DFT results

When the reaction N-H* + SiH3(NSi2H6) → N-SiH2(NSi2H6)* + H2 (first ligand exchange) on β-phase Si₃N₄(0001) with surface group densities of 6.0 nm⁻² (NH₂) and 6.0 nm⁻² (NH) (1.50 nm² slab cell) is calculated with ωB97M-V//r2SCAN+rVV10 with a CCSD(T) cluster correction (remark: r2SCAN+rVV10 missed its lab check on barriers), the activation barrier (from the adsorbed state) is 1.49 eV, the transition-state energy (relative to the separated reactants) is 0.95 eV and the reverse barrier (from the adsorbed products) is 1.70 eV.